{"formula": "[Co(NH₂OH)₂(H₂O)₄]2+ in water", "case": "octahedral, quartet, ligand bound by 1 O on N and 1 amine N, protonated at O on N and amine N; ligand, in any protonation state: hydroxylamine", "xc": "ωB97M-V/SMD//B3LYP-D4 with no outer waters", "Wiberg bond order from Co to the ligand's O on N": 0.23, "WBI(Co–N_amine)": 0.21, "smallest Co–O(water) Wiberg bond index (WBI)": 0.14, "largest Wiberg index between cobalt and any aqua ligand": 0.16}